Within WC, Au substituting for Pt (site 2 of 2) in Pt2Cu4Al9 (R3) (1 in 4) is found to have a D(E) averaged from about 0.4 eV below to about 0.4 eV above E$_F$ of 0.243 states/eV per atom.

Within WC, the (001) surface of MgRuO4 (P21/c) (7.5 Å film) is found to have a WF of 5.55 eV.

cubic NbC was studied in mBEEF, where its D(E) averaged from about 0.4 eV below to about 0.4 eV above E$_F$ equals 0.349 states/eV per atom.

Pt$_5$Ni$_3$Ge$_7$Si (Pm, no. 6) was studied in r2SCAN+rVV10, where its D(E) averaged from about 0.4 eV below to about 0.4 eV above E$_F$ equals 0.293 states/eV per atom.